Computed values

According to DD-r²SCAN, Mg_{Si} in Si-I (lowest-energy configuration for each charge state) has an ε(-/0) − Ev of 0.46 eV, a ∂(ε(0/-1) − E_VBM)/∂P of -3 meV/GPa and a pressure dependence of the (0/-1) level depth below EC, d(EC − ET)/dP of -14 meV/GPa. At the ωB97M-V/SMD//B3LYP-D4 level, TS2 for Si–O bond cleavage in Si(OH)₃-OSi(OH)₃ (SiO₂ cluster model) by aqueous HF₂⁻ (4 further explicit waters, etchant at 1 mol/L, associative path; at this point: Si-O breaks and H transfer) shows a Wiberg index of the scissile Si–O bond to the leaving group of 0.39, a net atomic charge of the silicon centre from intrinsic atomic orbitals of 1.92 e and a charge of the departing O atom in the intrinsic atomic orbital basis of -0.93 e. According to B2GP-PLYP-D3(BJ)//ωB97X-D3(BJ), gaseous MnCp(OH) (name: (cyclopentadienyl)(hydroxo)manganese) (remark: not checked against measurements; spin-contaminated) has an adiabatic ionisation energy of 7.98 eV, an electron affinity E(optimized neutral) − E(optimized anion) of 0.21 eV and a vertical electron detachment energy of the anion of 0.46 eV. According to PBEsol, the (013) twin plane in monoclinic HfO₂ (remark: from thin grains and few k-points, so it can be tenths of an eV off; a lower structure may exist; may depend on the cell's size) has a topmost occupied level with respect to the bulk VBM of 0.25 eV and a lowest unoccupied level measured from the bulk CBM of 0.10 eV. At the B3LYP-D4/C-PCM with no outer waters level, the aqueous [CrOF₅]⁻ ion (octahedral coordination, spin singlet) shows a ZPVE of 36.7 kJ/mol and a number of atoms coordinated to Cr of 6. According to r²SCAN ΔSCF on r²SCAN+rVV10 geometries, a Cl atom (bonded to Zr) of intact adsorbed ZrCl4 on bare amorphous InGaZnO4 (coverage 0.86 per nm²) (remark: not checked against measurements; one small patch, and a learned potential made the glass) has a Cl 2p3/2 XPS chemical shift referenced to the Cl atom bonded to Zr in the free ZrCl₄ molecule of -1.77 eV, an initial-state contribution to the chlorine 2p3/2 chemical shift from chlorine bonded to zirconium in ZrCl₄ vapour of -0.65 eV and a final-state contribution to the Cl 2p3/2 core-level shift relative to Cl bonded to Zr in gas-phase ZrCl₄ of -1.12 eV. According to rev-vdW-DF2, SiH₃OC(CF₃)(CHC(CF₃)(O)) adsorbed on the Ir(111) surface (remark: this method missed its lab check; some starts fell apart, so it may be short-lived) has an adsorption energy ΔE_ads (exothermic negative) of -0.21 eV and a formation energy with respect to gaseous H₂O, CH₄, SiH₄, HF and H₂ of 9.31 eV. At the optB88-vdW//rev-vdW-DF2 level, the reaction Ru(C2H5)Cp(CO)2* → Ru(C2H4)Cp(CO)2* + H* on Ru(0001) precovered with 3.8 NH per nm² (1.59 nm² cell) (remark: the same calculation in rev-vdW-DF2 missed its lab check on clean surfaces' barriers) shows an activation energy from the adsorbed reactant of 1.03 eV, an ETS − E(gas-phase reactant) of -1.22 eV and a coverage-induced shift of the transition-state energy from its clean-surface value, both relative to the gas phase of 0.66 eV. According to ωB97M-V/SMD//B3LYP-D4, the aqueous cleavage of the Si-N bond of Si(NH2)3-N(SiH3)2 (a cluster model of silicon nitride) by OH⁻ with N(CH3)4⁺ (3 further explicit waters, etchant at 1 mol/L, its parts already together, associative path) (remark: this method missed its lab check; the change with temperature is unreliable; ωB97M-V's Si-N barriers are far below those from measured etch rates) has a largest free energy barrier at 80 °C measured from the reactants or any preceding minimum of 69.1 kJ/mol and a log10 of the reaction rate per bond in 1/s from the Eyring equation at 80 °C with the preassociated etchant complex at 1 M of 2.6. According to r²SCAN+rVV10, the band of the bend of OH bonded to Si (mixed with the Si-O stretch of OH bonded to Si; the lower in wavenumber of 2 such; 4 modes per cell) at the reacting site before the step O-H* + SiMe3Cl → O-SiMe2Cl* + CH4 on α-cristobalite SiO2(101) with 4.9 single silanols per nm² (1.6 nm² cell) (remark: such values missed their lab check in r2SCAN+rVV10) has a harmonic wave number of the lowest-energy mode in the band of 901 cm⁻¹, a harmonic wave number of the uppermost mode in the band of 921 cm⁻¹, a harmonic frequency ω seen with the IR field perpendicular to the surface plane of 921 cm⁻¹ and an ω_harm (E ∥ surface) of 911 cm⁻¹. At the HSE06 on r²SCAN geometries level, an O atom (bonded to 4 In; 3.98 Å from the defect) at an O vacancy holding one H (charge -1; as H on metal; the missing O was bonded to 3 In and 1 Ga; nearest metals Ga at 1.3 Å, In at 1.7 Å, In at 2.6 Å, In at 2.6 Å and In at 3.7 Å) in amorphous In-Ga oxide (In:Ga = 3:1) (remark: such values missed their lab check; a learned potential made the glass; metals trap two of the electrons, and in HSE06 such forms are almost never as stable as charge +1) shows a ¹⁷O NMR quadrupolar coupling parameter C_Q of 1.71 MHz. At the PBEsol level, a supported Ir_2 cluster on bare TiC(100) (unreacted adsorbed state) (remark: the same calculation in r2SCAN+rVV10 missed its lab check) shows an energy of the heaped or upright form less the flat-lying form of 3.02 eV.